Calculated properties

| formula | case | method | remark | polar displacement at the film center normalized to the bulk value (along the bulk polar direction) [%] | magnitude of the in-plane cation–anion polar displacement at the film center [Å] | polar displacement Δz (cation minus anion) in the central layers of the slab, toward the positive surface [Å] |
|---|---|---|---|---|---|---|
| freestanding (111)-oriented HfO2 thin film 5 cation layers thick, cut from the ferroelectric orthorhombic Pca2_1 phase | polar axis [001], HCl-covered surfaces (1 HCl/45 Å² each) | r2SCAN+rVV10 | not checked against measurements | 73 | 0.212 | 0.066 |